Simulation summary

[ωB97X-D3(BJ)] gaseous ZrH, name: zirconium monohydride (remark: a ground state's spin is unsure): Zr–H distance = 1.877 Å